{"formula": "monoclinic BaSrTl4S4", "sg": "P2/m", "xc": "MACE-MPA-0 (machine-learned potential)", "remark": "doubtful: it includes the strain energy of another functional's geometry", "formation energy per atom [eV/atom]": -1.04}
{"formula": "tetragonal KAlSe2", "sg": "I-42d", "xc": "PET-OMAD-S (machine-learned potential)", "formation energy per atom [eV/atom]": -1.07}
{"formula": "monoclinic FeCoPt4", "sg": "P21/m", "xc": "BEEF-vdW", "remark": "doubtful: it includes the strain energy of another functional's geometry", "formation energy per atom [eV/atom]": -0.10}
{"formula": "tetragonal Zn8Ag", "sg": "I4/mmm", "xc": "PET-OMAD-S (machine-learned potential)", "formation energy per atom [eV/atom]": -0.02}
{"formula": "hexagonal NbRuSi", "sg": "P-62m", "xc": "DFT-r2SCAN", "formation energy per atom [eV/atom]": -0.70}
{"formula": "C18H10Cl2N2O4", "sg": "P21/c", "xc": "optB86b-vdW", "remark": "doubtful: it includes the strain energy of another functional's geometry", "formation energy per atom [eV/atom]": -0.20}
{"formula": "monoclinic Sc6Bi2SbSe3", "sg": "C2/m", "xc": "DFT-PBEsol", "formation energy per atom [eV/atom]": -1.23}
{"formula": "cubic HfNb3Co8Cu4", "sg": "Pm-3m", "xc": "SevenNet-l3i5 (machine-learned potential)", "formation energy per atom [eV/atom]": -0.14}